First-principles data

Formula	Space group	System	Method	Result
SrAlF5	P21/c	Sm on Sr's site, site 4e at 0.18 0.22 0.36	r2SCAN with HSE06 band edges	number of unpaired electrons outside 4f shells in charge state +1 0.00; number of unpaired electrons outside 4f shells in charge state 0 1
tetragonal CaBiCr2O8	I-4m2, No. 119	(101)-oriented surface, top layer O, then CrO and 2 O and, on the other side, top layer O, then Cr, O and 2 O	r2SCAN	γ_avg 0.59 J/m2; isotropic part of the mean tensile surface stress -0.5 N/m